DFT results

trigonal FeCo3Ni2(11-20) surface [P3m1] (6.1-Å-thick slab) was studied in r2SCAN, where its total magnetic moment per atom equals 1.68 μ_B/atom.
Within r2SCAN, a substitutional N impurity at the O site (N_O) (4-fold site) in rhombohedral BaCoSe2O8 [R-3] (sublattice concentration 1/24) is found to have a substitution energy of 4.73 eV.
tetragonal Fe7Si(100) surface [I4/mmm] (3.9-Å-thick slab) was studied in r2SCAN, where its total magnetic moment per atom equals 2.30 μ_B/atom.
Within r2SCAN, a substitutional Mo impurity at the Cr site (Mo_Cr) in cubic Laves phase TaCr2 (sublattice concentration 1/16) is found to have an a-axis lattice constant of 6.929 Å, an average of the 6 shortest interatomic distances from the doping site of 2.505 Å and a ΔV/V (per-atom volumes) of 1.551 %.
Within HSE06, monoclinic Ti3V2N4(001) surface [C2/m] (18.6-Å-thick slab) is found to have a DOS within ~0.2 eV of E_F of 0.296 states/eV per atom.
Within HSE06, tetragonal Ta4Ru(100) surface [I4/m] (3.6-Å-thick slab) (remark: doubtful: it includes the strain energy of another functional's geometry) is found to have a specific surface energy of 3.07 J m-2.
Within r2SCAN, BaSbAsO6 [P312] is found to have an a-axis lattice constant of 5.119 Å, a unit-cell edge length c of 5.829 Å, a ρ of 5.399 g cm⁻³, a ⟨d_NN⟩ of 1.961 Å and a shortest interatomic distance d_min of 1.852 Å.
orthorhombic HfZr4CN4 [Imm2] was studied in PET-OMAD-S (machine-learned potential), where its B_0 equals 234 GPa.